[HSE] β-silicon nitride, V_N defect, charge +2, spin 1/2, on the N site with 3 Si at a mean 1.73 Å, about Cs symmetry, nucleus: Si with 4 N at 1.72 to 1.76 Å, 2.96 Å from the atom with the most spin, mean of 4 alike (remark: this charge is never the stable one; the isotropic part lacks core polarization): ²⁹Si A-tensor principal component of least magnitude = -4.97 MHz, ²⁹Si principal hyperfine coupling constant (intermediate in magnitude) = -5.07 MHz, largest-magnitude principal value of the ²⁹Si hyperfine tensor = -6.11 MHz
[harmonic transition-state theory on optB88-vdW//rev-vdW-DF2] reaction Al(CH3CH(CH2)CH3)(MeCp)* → Al(MeCp)* + CH3CH(CH2)CH3* on Al/Sc-terminated Al3Sc(111) (remark: the same calculation in rev-vdW-DF2 missed its lab check on barriers): log10(k_1/s⁻¹), forward step, T = 200 °C = 4.5, log10(k_1/s⁻¹), forward step, T = 300 °C = 5.9, log10(k_1/s⁻¹), forward step, T = 400 °C = 6.9, log10 k_b (s⁻¹ per site, unit coverages) at 300 °C = 5.5
[scalar-relativistic PBE0] isolated F⁰–Tc⁰ atom pair, lowest electronic state found, head-on collision, by centre-of-mass energy (remark: not checked against measurements): r_min at 1000 eV = 0.4579 Å, r_min at 3000 eV = 0.2994 Å
[rev-vdW-DF2] c-[C(CH(CH2)2)CCHC(CH3)(O)CCH] adsorbed on Ru(10-15): nearest surface Ru distance from adsorbate C = 2.10 Å, nearest surface Ru distance from adsorbate O = 2.05 Å, length of the longest C-C bond within the adsorbed species = 1.56 Å, C–O bond length in the adsorbate = 1.45 Å
[r²SCAN] Cu (copper) (space group Fm-3m, #225), F_i defect, in the lowest form on its migration path (remark: the same calculation in PBEsol missed its lab check): elastic dipole P, with P_ij = P δ_ij (positive for expansion of the host) = 16.5 eV
[RPBE//r2SCAN+rVV10] fluorinated alpha-Al2O3(0001), 15.3 F/nm², reaction Al* + 3 F* + SiI4(g) → Al vacancy + AlF2I(g) + SiFI3(g) at a top Al atom (originally bonded to 3 O and 3 F), 1.37 nm² cell (remark: r2SCAN+rVV10 missed its lab check on which materials etch): overall energy of reaction per atom etched = 2.24 eV
[r2SCAN + SOC] Ca3AuN (space group Pm-3m, #221), r2SCAN structure: Fermi velocity averaged over the Fermi surface = 5.20 ×10⁵ m/s
[ωB97X-D3(BJ)] gaseous Si(SH)2, name: bis(sulfanyl)silicon: zero-point energy E_ZP = 0.560 eV, ω_min (harmonic) = 182 1/cm, maximum harmonic wavenumber ν̃_max = 2754 1/cm
[ωB97X-D3(BJ)] gaseous AlCl3(CO), name: carbonyltrichloroaluminium: distance from central Al to ligand Cl = 2.089 Å, internuclear separation R(Al–C) = 2.207 Å, bond angle ∠(C–Al–Cl) = 97 °, Cl–Al–Cl angle = 118 °
[HISS] InGaZnO4 (IGZO) (space group P2/m, #10), V_O-Si_Ga associate, with its cations ordered, on the O site with 1 Ga + 3 In neighbours at a mean 2.15 Å, net spin 0 μB at charge +3 and 1 μB at charge +2 (remark: one charge is never the lowest (negative U); the pair isn't bound at some charges; such barriers missed their lab check, and real ones can be far lower): classical barrier for hole capture at charge state +2 (configuration-coordinate diagram) = 1.89 eV
[ωB97M-V//r2SCAN+rVV10] α-AlF3(01-12) with one added AlF3 unit, reaction Al* + F* + SiI4(g) → AlI* + SiFI3(g) at the added Al atom (originally bonded to 5 F), 1.92 nm² cell (remark: not checked against measurements): ΔE_rxn for the ligand-uptake step = -0.12 eV
[r2SCAN+rVV10] clean (110) surface of tungsten, reaction MoF6 → MoF5* + F* at a full inhibitor layer of butanethiol (bound by BuSH → C4H9* + S* + ½ H2; 2.7 per nm²), 1.48 nm² cell (remark: not checked against measurements; a higher saddle may lie on the way; an unconfirmed saddle; its electronic state is in doubt; the inhibitors move aside, over an unknown barrier): ΔE‡ relative to the separated reactants = -2.09 eV, energy barrier with respect to the adsorbed state = 0.20 eV, shift of the transition-state energy by the inhibitor, inhibited less uninhibited surface, each at its best site = 1.15 eV
[B2GP-PLYP-D3(BJ)//ωB97X-D3(BJ)] gas-phase dissociative ionization e⁻ + GeCl2(NEtMe) → GeCl2 + NEtMe⁺ (rearranged) + 2 e⁻ (remark: not checked against measurements): minimum energy thermochemically required for the reaction at 0 K = 6.47 eV
[LAK on r2SCAN geometries] amorphous In-Ga-Zn oxide (In:Ga:Zn = 2:2:1), O atom (bonded to 2 In and 1 Ga; 2.63 Å from the defect) at interstitial H (charge -1; as H on metal; nearest metals Zn at 1.6 Å, In at 1.9 Å, In at 3.0 Å, Zn at 3.3 Å and Zn at 3.3 Å) (remark: such values missed their lab check; a learned potential made the glass; usually not the lowest form at this charge; includes a lasting rearrangement of the glass): C_Q (e²qQ/h) of ¹⁷O = 3.73 MHz
[r²SCAN] amorphous In-Ga-Zn oxide (In:Ga:Zn = 4:2:3), O atom (bonded to 1 In and 2 Ga; to 1 In, 2 Ga and 1 Zn without the defect; 3.47 Å from the defect) at interstitial H (charge -1; as H on metal; nearest metals In at 1.8 Å, In at 2.0 Å, Ga at 2.8 Å, Zn at 3.3 Å and Zn at 3.4 Å) (remark: such values missed their lab check; a learned potential made the glass; usually not the lowest form at this charge; includes a lasting rearrangement of the glass): C_Q (e²qQ/h) of ¹⁷O = -3.21 MHz, quadrupolar asymmetry = 0.35
[r²SCAN] F-43m SiGe containing 8.7×10²⁰ cm⁻³ of Ga_Si defects (3.7% of Si sites), ordered alloy, periodic array of neutral dopants, at the undoped r2SCAN lattice, no spin-orbit coupling (remark: the same calculation in HSE06 missed its lab check): computed band gap change of the undoped host at the same hole concentration in a jellium background = 0.019 eV, Drude effective mass of the pure host with as many valence-band holes on a homogeneous negative background = 0.326 m₀, unscreened plasma energy of the undoped host at the same hole concentration with a jellium background = 1.92 eV
[r2SCAN-D4/SMD//B3LYP-D4] aqueous oxidation of the Si-Si bond of Si(AsH2)(SiH3)(OH)-SiH3 (a cluster model of silicon with arsenic) by H2O2, 3 further explicit waters, etchant at 1 mol/L, multistep oxidation (remark: this method missed its lab check): G(reactant complex) − G(separated reactants) at 25 °C = 17.3 kJ/mol, free energy ΔG of the reaction intermediate referenced to infinitely separated reactants (adduct, 25 °C) = 65.2 kJ/mol, Gibbs free energy change from the separate reactants to transition state 2 (Si–O bond formation, Si–Si and O–O bond rupture, H transfer) at 25 °C = 64.7 kJ/mol, G(product complex) − G(separated reactants) at 25 °C = -495.4 kJ/mol
[rev-vdW-DF2] Cl(ads) on Al-terminated gamma-TiAl(110) (remark: this method missed its lab check on binding energies): adsorption free energy in the harmonic approximation at 200 °C and 10 Pa = -2.64 eV, adsorption free energy in the harmonic approximation at 300 °C and 10 Pa = -2.44 eV, adsorption free energy in the harmonic approximation at 400 °C and 10 Pa = -2.24 eV
[ωB97M-V//ωB97X-D3(BJ)] gaseous CCl2BrI, name: bromodichloroiodomethane (remark: the ion is at best metastable): AIE = 9.59 eV
[ωB97M-V//ωB97X-D3(BJ)] gaseous Mo(EtCp)⁺, triplet, rearranged, cation of: (ethylcyclopentadienyl)molybdenum (remark: the singlet is spin-contaminated, so the true gap is probably about twice this): relative electronic energy of the singlet (triplet = 0) = 0.27 eV
[r2SCAN+rVV10] a shorted capacitor of tetragonal (P4mm) PbTiO3 (001) between RuO2-ended SrRuO3(001) electrodes, 17 cation planes thick, ending in PbO, cubic perovskite SrRuO3 strained to fit the film, abrupt single-domain model, with Ba in place of all the outermost cations at its top interface, polarized away from the top interface (remark: not checked against measurements; a band edge is near the Fermi level in r2SCAN+rVV10, so carriers may spill into the film): zero-field P_⊥ of the film-center structure = 59.6 μC/cm²
[r2SCAN+rVV10] m-Hf0.5Zr0.5O2 (100) slab in vacuum (P21/c, 6 cation layers), Hf and Zr in alternate planes, with 3 H2O taken up on each face per 27 Å² cell (remark: not checked against measurements; some molecules are loosely bound and turn easily; sensitive to the arrangement of H; the k-mesh can miss a band edge): E_ea relative to the bulk conduction-band edge (mean of both sides) = 2.25 eV
[PBEsol on r2SCAN+rVV10 geometries] (In, Li) co-doped rutile TiO2 (1 Ti-site In and 1 interstitial Li in 8 f.u.), lowest arrangement found, stress-free, space group P1, the ideal rutile cell's axes a ≤ b (remark: not checked against measurements): mean Born dynamical charge of titanium in the a direction = 5.38 e, bb component of the Born effective charge tensor averaged over Ti sites = 5.80 e, mean titanium Born dynamical charge along c = 6.95 e, mean Born dynamical charge of indium in the a direction = 3.75 e, bb component of the Born effective charge tensor averaged over In sites = 3.72 e, mean indium Born dynamical charge along c = 4.11 e
[optB88-vdW//rev-vdW-DF2] reaction Ti(CH3CH(CH3)O)4(NH3)* → Ti(CH3CH(CH3)O)4* + NH3* on N/Ti-terminated TiN(100) (remark: this method puts whole depositions too far uphill): reaction energy for separately adsorbed reactants and products = -0.32 eV